Computed values

| crystal | system | theory | remark | result |
|---|---|---|---|---|
| bare W(110) | C atom (in C8H21N2Si; bonded to 3 H and C, and to W of the surface) of reacted SiH2(NEt2)2 (split into C8H21N2Si (on W) and H (on W)), coverage 0.67 per nm² | PBEsol ΔSCF on r2SCAN+rVV10 geometries | its lab check passed, but had no case like this; other products may be lower | C 1s core-level binding energy relative to EF (calibrated against one experimental peak) 285.11 eV |
| clean NiSi(010) surface (indexed in Pnma with b as the shortest axis) | C atom (in C4H9S; bonded to 3 H and C) of reacted BuSH (split into C4H9S (on Si) and H (on Si)), 0.89 nm⁻² coverage | PBEsol ΔSCF on r2SCAN+rVV10 geometries | its lab check passed, but had no case like this; the thin slab distorts; the surface is metastable, as it has a lower form; other products may be lower; the hole is probably overscreened in this small cell | C 1s core-level binding energy relative to EF (calibrated against one experimental peak) 285.09 eV |
| amorphous SiO2 with 4.1 OH groups/nm² | C atom (in C5H5Zr; bonded to H, 2 C and Zr; one of 5 alike) of the adsorbed product of the step O-H* + (O)2Zr(C5H5)(NMe2)* → (O)3Zr(C5H5)* + HNMe2 (earlier: ZrCp(NMe2)3 binds at O-H and loses NMe2 as HNMe2, then the grafted group loses NMe2 as HNMe2 to another O-H), 0.69 nm⁻² coverage | PBEsol ΔSCF on r2SCAN+rVV10 geometries | its lab check passed, but had no case like this; one small patch, and a learned potential made the glass; the surface is metastable, as it has a lower form; the product may have lower forms | EB(C 1s) (adsorbate-free surface E_vac = 0, calibrated to one experimental line) 290.57 eV |
| fully oxygen-covered TiN(111), with the O adatoms extending the N sublattice and a third of them carrying H | C atom (in C2H6Al; bonded to 3 H and Al; C-Al 1.99 Å) of the adsorbed product of the step O-H* + AlMe3 → O-AlMe2* + CH4, 1.08 nm⁻² coverage | r2SCAN ΔSCF on r2SCAN+rVV10 geometries | its lab check passed, but had no case like this; an idealized termination; the product may have lower forms; the hole is probably overscreened in this small cell | C 1s core-level binding energy relative to EF (calibrated against one experimental peak) 284.03 eV |
| AlN(10-10), with one NH2 on each top Al and one H on each top N | C atom (in C5H5Mg; bonded to H and 2 C; one of 2 alike) of the adsorbed product of the step N-H* + MgCp2 → N-Mg(C5H5)* + CpH, coverage 1.08 per nm² | r2SCAN ΔSCF on r2SCAN+rVV10 geometries | its lab check passed, but had no case like this; the product may have lower forms | EB(C 1s) (adsorbate-free surface E_vac = 0, calibrated to one experimental line) 288.35 eV |
| bare anatase TiO2(101) | C atom (bonded to H and 2 C) of intact adsorbed hexafluoroacetylacetone (enol), coverage 0.86 per nm² | HSE06 ΔSCF on r2SCAN+rVV10 geometries | its lab check passed, but had no case like this; at best metastable, as a reacted form is lower | EB(C 1s) (adsorbate-free surface E_vac = 0, calibrated to one experimental line) 289.86 eV |
| adsorbate-free cubic-phase TaN(100) with structural distortion | C atom (in C3H9Si; bonded to 3 H and Si; one of 3 alike) of reacted SiMe3(OMe) (split into C3H9Si (on N) and CH3O (on Ta)), 0.65 nm⁻² coverage | r2SCAN ΔSCF on r2SCAN+rVV10 geometries | its lab check passed, but had no case like this; the thin slab distorts; the surface is metastable, as it has a lower form; the slab is probably too thin, so it may be 0.4 eV off; other products may be lower | C 1s core-level binding energy relative to EF (calibrated against one experimental peak) 285.13 eV |
| adsorbate-free Ru(0001) | C atom (bonded to O and 2 C, and to Ru of the surface; C-O 1.39 Å, C-C 1.46 to 1.51 Å, C-surface Ru 2.32 Å; one of 2 alike) of intact adsorbed Ru(acac)3, 0.63 nm⁻² coverage | RPBE ΔSCF on r2SCAN+rVV10 geometries | its lab check passed, but had no case like this; partly dissociated, with a bond stretched by over 18% | C 1s core-level binding energy relative to EF (calibrated against one experimental peak) 285.23 eV |